Mn substituting for Cd in CdMgS2 in P3m1 (1 in 9) was studied in DFT-PBE, where its length of lattice vector a equals 4.109 Å, its cell length c equals 6.646 Å, its average nearest-neighbor distance at the 4-coordinate dopant site equals 2.418 Å and its atomic volume change ΔΩ/Ω0 equals -1.043 %.
AlTaO4 (aluminum orthotantalate) in I4_1md, no. 109 was studied in DFT-PBE (remark: doubtful: it includes the strain energy of another functional's geometry), where its ΔHf equals -2.84 eV per atom.